Computed values

Y5Mg4Au (P4/mmm); r²SCAN; plasma frequency: 3.17 eV; rms Fermi velocity: 3.69 ×10⁵ m/s; resistivity times mean free path: 19.5 ×10⁻¹⁶ Ω m²; lowest plasma frequency: 2.96 eV; highest plasma frequency: 3.28 eV; resistivity times mean free path along best axis: 18.2 ×10⁻¹⁶ Ω m²
CaGe₂Rh₂ (P4/nmm); r²SCAN; interband ε2 (0.5 eV): 87; interband ε2 (0.75 eV): 57; interband ε2 (1 eV): 34; interband ε2 (1.25 eV): 34; interband ε2 (1.5 eV): 23; interband ε2 (2 eV): 12